Computed values

With r²SCAN, we obtain for La2PdIn2 (No. 12) a shortest Pd–In bond length of 2.73 angstrom and a shortest La–Pd bond length of 3.01 angstrom.
With r²SCAN, we obtain for USc2C3 (No. 71) a shortest U–C bond length of 2.33 angstrom and a shortest Sc–C bond length of 2.37 angstrom.
With r²SCAN, we obtain for Ag3SnCl2F6 (No. 12) a shortest Sn–F bond length of 1.97 angstrom, a shortest Ag–F bond length of 2.44 angstrom and a shortest Ag–Cl bond length of 2.47 angstrom.
Calculations on AcNiH4 (No. 11) with r²SCAN yield a shortest Ni–H bond length of 1.62 angstrom and a shortest Ac–H bond length of 2.54 angstrom.
With r²SCAN, we obtain for Eu5(BO3)3F (No. 62) a shortest B–O bond length of 1.37 angstrom, a shortest Eu–F bond length of 2.41 angstrom and a shortest Eu–O bond length of 2.43 angstrom.
Calculations on NaGd3Ti2Sb2O14 (No. 12) with r²SCAN yield a shortest Ti–O bond length of 1.93 angstrom, a shortest Sb–O bond length of 1.96 angstrom, a shortest Gd–O bond length of 2.20 angstrom and a shortest Na–O bond length of 2.28 angstrom.
Calculations on Sr2YIn3 (No. 65) with r²SCAN yield a shortest Y–In bond length of 3.26 angstrom and a shortest Sr–In bond length of 3.33 angstrom.
With r²SCAN, we obtain for La14YMg (No. 38) a shortest La–La bond length of 3.35 angstrom, a shortest La–Mg bond length of 3.47 angstrom and a shortest La–Y bond length of 3.56 angstrom.
With r²SCAN, we obtain for ZrFeRh4Zn2 (No. 123) a shortest Fe–Rh bond length of 2.60 angstrom, a shortest Rh–Zn bond length of 2.60 angstrom and a shortest Zr–Rh bond length of 2.70 angstrom.
With r²SCAN, we obtain for Mn2AuN (P63/mmc) a shortest Mn–N bond length of 2.07 angstrom and a shortest Mn–Au bond length of 2.80 angstrom.
With r²SCAN, we obtain for Cs2NaAg3F12 (No. 148) a shortest Ag–F bond length of 1.92 angstrom, a shortest Na–F bond length of 2.25 angstrom and a shortest Cs–F bond length of 3.08 angstrom.
Calculations on C10H14Cl2N10O (No. 13) with r²SCAN+rVV10 yield a shortest H–O bond length of 0.99 angstrom, a shortest H–N bond length of 1.02 angstrom, a shortest C–H bond length of 1.08 angstrom, a shortest C–N bond length of 1.30 angstrom and a shortest H–Cl bond length of 2.09 angstrom.
Calculations on Hf3Pd2Zn7 (No. 166) with r²SCAN yield a shortest Zn–Zn bond length of 2.52 angstrom, a shortest Pd–Zn bond length of 2.58 angstrom, a shortest Hf–Pd bond length of 2.95 angstrom and a shortest Hf–Zn bond length of 2.98 angstrom.
Calculations on K3PaSi2O8 (No. 164) with r²SCAN yield a shortest Si–O bond length of 1.57 angstrom, a shortest Pa–O bond length of 2.17 angstrom and a shortest K–O bond length of 2.48 angstrom.
With r²SCAN, we obtain for Sc3InCN (No. 164) a shortest Sc–C bond length of 2.20 angstrom, a shortest Sc–N bond length of 2.21 angstrom and a shortest Sc–In bond length of 3.18 angstrom.
With r²SCAN, we obtain for TlAgBe2Cl6 (No. 15) a shortest Be–Cl bond length of 1.98 angstrom, a shortest Ag–Cl bond length of 2.69 angstrom and a shortest Tl–Cl bond length of 3.19 angstrom.
With r²SCAN+rVV10, we obtain for C15H16N4O2 (No. 2) a shortest H–O bond length of 0.97 angstrom, a shortest C–H bond length of 1.08 angstrom and a shortest C–N bond length of 1.31 angstrom.
With r²SCAN+rVV10, we obtain for Rb2AgBr3Cl (No. 38) a shortest Ag–Cl bond length of 2.46 angstrom, a shortest Ag–Br bond length of 2.56 angstrom and a shortest Rb–Cl bond length of 3.32 angstrom.
Calculations on Ti2CuGe2 (No. 12) with r²SCAN yield a shortest Cu–Ge bond length of 2.31 angstrom and a shortest Ti–Ge bond length of 2.61 angstrom.
With r²SCAN, we obtain for Fe3Co (P-1) a shortest Fe–Co bond length of 2.44 angstrom and a shortest Fe–Fe bond length of 2.44 angstrom.
With r²SCAN+rVV10, we obtain for C4H18B2P2 (No. 14) a shortest C–H bond length of 1.09 angstrom, a shortest H–B bond length of 1.21 angstrom and a shortest C–P bond length of 1.80 angstrom.
With r²SCAN+U, we obtain for ThPu2O6 (No. 164) a shortest Pu–O bond length of 2.35 angstrom and a shortest Th–O bond length of 2.38 angstrom.
Calculations on C16H20Cl2CuN4O10 (P-1) with r²SCAN+rVV10 yield a shortest N–H bond length of 1.02 angstrom, a shortest H–C bond length of 1.08 angstrom, a shortest C–O bond length of 1.26 angstrom, a shortest N–C bond length of 1.33 angstrom, a shortest O–Cl bond length of 1.44 angstrom and a shortest Cu–O bond length of 1.96 angstrom.
With r²SCAN, we obtain for KAgF5 (No. 12) a shortest Ag–F bond length of 1.91 angstrom and a shortest K–F bond length of 2.75 angstrom.
With r²SCAN, we obtain for HfMnGa (No. 194) a shortest Mn–Ga bond length of 2.56 angstrom and a shortest Hf–Mn bond length of 2.96 angstrom.
With r²SCAN, we obtain for Ca2Pt7CuP3 (No. 119) a shortest Pt–P bond length of 2.28 angstrom, a shortest Pt–Cu bond length of 2.77 angstrom, a shortest Pt–Pt bond length of 2.77 angstrom and a shortest Ca–P bond length of 3.04 angstrom.
With r²SCAN, we obtain for Cs4RbReO6 (C2/m) a shortest Re–O bond length of 1.90 angstrom, a shortest Rb–O bond length of 2.79 angstrom and a shortest Cs–O bond length of 2.83 angstrom.
Calculations on Rb3NaCe3S8 (R-3m) with r²SCAN+rVV10 yield a shortest Ce–S bond length of 2.71 angstrom, a shortest Na–S bond length of 2.90 angstrom and a shortest Rb–S bond length of 3.29 angstrom.
Calculations on Cs2BiSb2 (No. 69) with r²SCAN+rVV10 yield a shortest Sb–Sb bond length of 2.77 angstrom, a shortest Bi–Sb bond length of 2.87 angstrom and a shortest Cs–Sb bond length of 3.99 angstrom.
With r²SCAN, we obtain for CeGaSbO6 (No. 163) a shortest Ga–O bond length of 1.98 angstrom, a shortest Sb–O bond length of 1.98 angstrom and a shortest Ce–O bond length of 2.29 angstrom.
Calculations on Pd5AgS (No. 123) with r²SCAN yield a shortest Pd–S bond length of 2.44 angstrom and a shortest Pd–Ag bond length of 2.79 angstrom.
With r²SCAN+rVV10, we obtain for CdGa2Se3S (P1) a shortest Ga–S bond length of 2.29 angstrom, a shortest Ga–Se bond length of 2.41 angstrom and a shortest Cd–S bond length of 2.54 angstrom.